Crystal; Space group; System; Method; Vacuum work function [eV]; observed
Ag4Zn5 intermetallic; I4/mmm, tetragonal; (100) surface plane, 12.4 Å film; DFT-r2SCAN; 4.16; -
TiTaWAl; P4mm; (110) surface, 4.6 Å film; optB88-vdW; 4.99; -
Ta3Mo intermetallic; I4/mmm, tetragonal; (100) surface plane, 4.6 Å film; DFT-HSE06; 4.66; -
francium tantalum chloride Fr2TaCl6; Fm-3m, cubic; (111) surface plane, 12.0 Å film; DFT-PBEsol; 3.21; -
calcium lanthanum sulfide CaLaS2; -; (110)-oriented film, about 12 Å thick ({100} on the underlying cubic axes); HSEsol; 1.85; -
Zr3Ag5 intermetallic; -; (110)-oriented film, about 7 Å thick, with Mg for the outermost Ag; DFT-r2SCAN; 4.07; -
IrSn2 intermetallic; Fm-3m, cubic; (311) surface plane, 9.6 Å film; DFT-r2SCAN; 4.69; -
Ag3CuAl2 intermetallic; P4mm, tetragonal; (110) surface plane, 10.7 Å film; GAM; 4.30; -
Ti2Ni3Cu intermetallic; P-3m1, trigonal; (11-20) surface plane, 8.3 Å film; TASK; 3.87; -
CrB-type TaB; -; (100) surface plane, 8.2 Å film; DFT-PBEsol; 4.32; TaB (Cmcm): work function = 2.89 eV
zirconium gold carbide Zr2AuC; Cmcm, orthorhombic; (100) surface plane, 8.1 Å film; AM05; 2.98; -
niobium cobalt telluride NbCoTe2; Cmce, orthorhombic; two-dimensional (2D) nanosheet, 2 layers; HISS; 4.88; -